Computed values

According to transition-state theory on rev-vdW-DF2//r²SCAN+rVV10, the reaction [C4H9O3P]H* + MoOCl4 → [C4H9O3P]MoOCl3* + HCl at a full inhibitor layer of butylphosphonic acid (bound by BuPO3H2 → PC4H10O3* + ½ H2; 5.6 per nm²), less one molecule per cell, on bare (100) face of TiN (10 Pa gas pressure, 1.78 nm² cell) (remark: not checked against measurements; each molecule is taken to wait as the bound ion; the adsorbed precursor is ionized, so this holds only at about one per cell; with estimated vibrations) has a Arrhenius activation energy of the reaction from the adsorbed state (400 °C) of 1.75 eV and a log10 of the rate constant of the reaction from the adsorbed state in s⁻¹ (400 °C) of -2.2.

At the LAK on r²SCAN geometries level, a Ga atom (bonded to 5 O at 1.85 to 2.04 Å) (the higher in coupling of 2 such) in amorphous InGaZnO_x (In/Ga/Zn molar ratio 1/2/1) (quenched structure 2, no defects) (remark: such values missed their lab check; a learned potential made the glass) shows a quadrupole coupling C_Q of ⁷¹Ga of 13.2 MHz.

According to scalar-relativistic r²SCAN, the sodium–iodine neutral-atom pair in isolation (lowest state found, head-on (180° c.m. scattering), c.m. energies) (remark: not checked against measurements) has a distance of closest approach (at 1 eV) of 1.911 Å, a distance of closest approach (at 3 eV) of 1.809 Å, a distance of closest approach (at 10 eV) of 1.588 Å, a distance of closest approach (at 30 eV) of 1.299 Å, a distance of closest approach (at 100 eV) of 1.001 Å and a distance of closest approach (at 300 eV) of 0.766 Å.

According to DD-RSH-CAM, gallium replacing tungsten in 2H-tungsten diselenide has a distance from the Ga atom to its nearest neighbour, Se (charge 0) of 2.55 Å, a displacement of the Ga atom from the lattice site (charge 0) of 0.08 Å, a distance from the Ga atom to its nearest neighbour, Se (charge -2) of 2.52 Å and a displacement of the Ga atom from the lattice site (charge -2) of 0.08 Å.

According to ωB97M-V/SMD//B3LYP-D4, Si-O bond breaking by H2F3⁻ in the water-solvated Si(CH3)(OH)2-OSiH3 cluster model of a low-permittivity organosilicate (3 extra explicit H2O, [etchant] = 1 M, associative pathway) (remark: this method missed its lab check) has a gas-phase electronic part of the Gibbs energy barrier at 25 °C of -73.6 kJ/mol, a continuum solvation part of the Gibbs energy barrier at 25 °C of 57.8 kJ/mol, a zero-point part of the Gibbs energy barrier at 25 °C of 11.7 kJ/mol, a thermal enthalpy part of the Gibbs energy barrier at 25 °C of -0.7 kJ/mol and an entropic (-TΔS) part of the Gibbs energy barrier at 25 °C of 56.6 kJ/mol.

According to r2SCAN meta-GGA, an In atom (bonded to 5 O; 3.68 Å from the defect) at an O vacancy (charge 0; the missing O was bonded to 2 In and 2 Zn; nearest metals In at 1.8 Å, Zn at 2.0 Å, Zn at 2.1 Å, In at 2.4 Å and Zn at 3.2 Å) in amorphous InGaZnO_x (In/Ga/Zn molar ratio 3/1/1) (remark: such values missed their lab check, which had only other elements; a learned potential made the glass) has a quadrupole coupling C_Q of ¹¹⁵In of 157 MHz and a field-gradient asymmetry η of 0.37.

At the r2SCAN meta-GGA level, an O atom (bonded to 2 In and 1 Ga; 3.59 Å from the defect) at interstitial H (charge -1; as H on metal; nearest metals In at 1.9 Å, Ga at 2.4 Å, In at 2.6 Å, Ga at 2.9 Å and In at 3.0 Å) in amorphous In-Ga-O with In:Ga = 2:1 (remark: not checked against measurements; a learned potential made the glass; usually not the lowest form at this charge; without the cell's charged background, about 0.2 eV higher per unit of positive charge; with the core hole its sign may differ) shows an initial-state O 1s binding-energy shift (relative to its element's mean in the defect-free film) of 0.05 eV and an initial-state O 1s binding-energy shift (relative to the same atom without the defect) of -0.01 eV.

At the rev-vdW-DF2 level, the band of the antisymmetric N-H stretch of weakly hydrogen-bonded NH2 bonded to Si (2 modes per cell) at the reacting site after the step N-MoF5* + N2H4 → N-MoF4(NHNH2)* + HF (earlier: MoF6 binds at N-H and loses F as HF; one surface proton had also moved) on (0001) face of beta-Si3N4 carrying 6.0 NH2 sites and 6.0 NH sites per nm² (supercell cross-section 1.5 nm²) (remark: such values missed their lab check in r2SCAN+rVV10; the product may have lower forms) shows a harmonic wavenumber (intensity-weighted mean) of 3495 cm-1.

According to r²SCAN+rVV10, t-ZrO2:Ba (P42/nmc) with 3.12% Ba on the cation sublattice and 1.56% charge-compensating V_O on the O sublattice (fully relaxed, single Zr31BaO63 SQS) has a volume per cation site of 34.02 Å³.

At the transition-state theory on RPBE//r²SCAN+rVV10 level, the reaction Si-H* + BCl3 → Si-BCl2* + HCl (ligand exchange on a hydrogen-ended surface) on H:Si0.5Ge0.5(100)-2×1 (two H per dimer, one on each atom) (periodic surface cell, 1.22 nm²) (remark: not checked against measurements; one random arrangement of the alloy) shows a log10 of the rate of crossing the barrier in s⁻¹ (from the gas at 1 Torr, per free site, 100 °C) of -23.9, a log10 of the rate of crossing the barrier in s⁻¹ (from the gas at 1 Torr, per free site, 200 °C) of -18.4, a log10 of the rate of crossing the barrier in s⁻¹ (from the gas at 1 Torr, per free site, 300 °C) of -14.8 and a log10 of the rate of crossing the barrier in s⁻¹ (from the gas at 1 Torr, per free site, 400 °C) of -12.2.

According to r²SCAN + Boltzmann transport with a constant relaxation time, Cu4Pd [P42/m, tetragonal] (geometry optimized at the r²SCAN level) (remark: this method missed its lab check on Hall coefficients for a constant mean free path) has an ordinary weak-field Hall coefficient at 295 K (negative if electron-like) (field along a) of -1.20 ×10⁻¹⁰ m³/C, an ordinary weak-field Hall coefficient at 295 K (negative if electron-like) (field along c) of 0.377 ×10⁻¹⁰ m³/C and an ordinary weak-field Hall coefficient at 295 K (negative if electron-like) (averaged over directions) of -0.674 ×10⁻¹⁰ m³/C.

At the DD-r²SCAN level, Ag on Ga's site in InGaZnO4 [P2/m] (with its cations ordered, in its lowest form at each charge) (remark: not checked against measurements) shows a transition level above valence band (0/-1) of 1.94 eV, a pressure coefficient of the transition level's height above the valence band (0/-1) of 13 meV/GPa and a pressure coefficient of the transition level's depth below the conduction band (0/-1) of 10 meV/GPa.

According to optB88-vdW//rev-vdW-DF2, CH3 adlayer on Al-terminated Al3Ta(110) (cell cross-section 1.4 nm^2) (remark: not checked against measurements) has a mean adsorption energy per adsorbate (negative if bound) (0.7 per nm²) of -2.14 eV, a mean adsorption energy per adsorbate (negative if bound) (2.9 per nm²) of -2.08 eV, a mean adsorption energy per adsorbate (negative if bound) (4.3 per nm²) of -2.04 eV, a mean adsorption energy per adsorbate (negative if bound) (5.7 per nm²) of -1.97 eV, a mean adsorption energy per adsorbate (negative if bound) (7.2 per nm²) of -1.91 eV and a mean adsorption energy per adsorbate (negative if bound) (8.6 per nm²) of -1.81 eV.

At the r2SCAN meta-GGA level, the O–vacancy complex in ruthenium (Ru) [P63/mmc, hexagonal] (O coordination: 3 Ru, incl. E_f(vacancy), O source: H2O, H2 released) (remark: not checked against measurements) shows a solution energy (without zero-point energy) of 3.89 eV and a solution energy (with zero-point energy) of 3.68 eV.

According to ωB97M-V//ωB97X-D3(BJ), the gas-phase dissociative ionization e⁻ + Mo(CO)3(NH3) → Mo(CO)2(NH3)⁺ + CO + 2 e⁻ (remark: not checked against measurements; far from the other functionals; a ground state's spin is unsure) has a thermochemical threshold energy at 0 K of 8.44 eV.

According to r²SCAN+rVV10, Ta_5 on clean Si(100)-p(2×2) with buckled dimers (adsorbed without reacting with the surface) (remark: this method missed its lab check; an atom lies within the surface; a larger cell may hold a lower, longer shape; rests on an intact structure that is metastable against reacting with the surface; the flat form isn't level) has an energy of the heaped or upright form less the flat-lying form of -0.23 eV.